Task: estimate the r2SCAN+D3(BJ) result for Hf4TaS6Te4 in P-3m1.
Answer: a 3.700 Å and length of lattice vector c 31.46 Å

Task: estimate the LDA result for lead substituting for bismuth (site 3 of 4) in a sheet of SnGeBi₄Se₈ (dopant: Pb, 12.5%) (remark: doubtful).
Answer: total spin moment per cell 0.007 μ_B and maximum local spin moment 0.001 μ_B

Q: What does LDA give for WVC₂ in Pmm2 (remark: doubtful: it includes the strain energy of another functional's geometry)?
A: The ΔH_f is -0.18 eV/atom.

Q: What does HSE06@PBE give for a sheet of skippenite (Bi2Se2Te) in R-3m (2 layers)?
A: The CBM depth below vacuum is 4.58 eV.

Task: estimate the MACE-MPA-0 (machine-learned potential) result for WMoGe₂Si₂(010) surface in Amm2 (slab thickness = 7.0 Å).
Answer: γ_surf 1.63 J/m^2

Q: What does LAK give for YSc₄N₅(110) surface in I4/m (slab thickness = 20.4 Å)?
A: The calculated bandgap is 0.70 eV.

Task: estimate the PBE result for Ti2CrN3 in Immm.
Answer: DOS within ~0.4 eV of E_F 0.386 states/eV per atom, spin polarisation near the Fermi level -14.60 % and maximum local spin moment 2.112 μ_B

Task: estimate the r2SCAN+rVV10+SOC result for Zr₅CuSn₃ in P6₃/mcm.
Answer: volume per atom 20.9 Å³ per atom

Task: estimate the PBE result for the (010) surface of SnSi5 in Imm2 (17.8 Å film, hydrogen-capped).
Answer: E_vac − E_VBM 4.26 eV

Q: What does r²SCAN give for the (112̄0) surface of gray antimony (Sb) (slab thickness = 6.6 Å)?
A: The γ_surf is 0.45 J/m^2.

Task: estimate the PBE0@PBE result for a sheet of PbCdTe2 in R3m (3 layers).
Answer: CBM depth below vacuum 4.15 eV

Q: What does optB86b-vdW give for a free-standing 2D crystal of brucite (MgH₂O₂) (3 layers thick)?
A: The CBM depth below vacuum is 1.58 eV.